Calculated properties

hybrid DFT (HSE06) predicts that S substituting for Br (S(Br)) in BrCd₂ClH₂O₂ (space group #156) (1-in-4 replacement) has a calculated largest E_g near the Fermi energy of 1.905 eV and a calculated energy gap between occupied and unoccupied states of 0.000 eV.
DFT (LDA) gives Sr2LaFeO6 (space group R-3) a calculated largest E_g near the Fermi energy of 0.484 eV and a calculated energy gap between occupied and unoccupied states of 0.484 eV.